Q: What does r2SCAN give for BCuHg<sub>2</sub>Se<sub>4</sub> in I-42m?
A: The magnetic moment is 0.00 μB per atom.

Q: What does r2SCAN+rVV10 give for Br<sub>6</sub>CuErLi<sub>2</sub> in C2?
A: The static dielectric constant is 8.0.